## Si diffusion along the Σ13 (31-40)[0001] symmetric tilt grain boundary in hcp Ru
RPBE results
remark: the same calculation in r2SCAN missed its lab check
total activation energy for diffusion along [0001]: 2.52 eV
total activation energy for diffusion along [5-720]: 3.20 eV
activation energy in the easiest direction minus the bulk value: -1.49 eV
Q_gb,min − Q_bulk + E_seg: -2.86 eV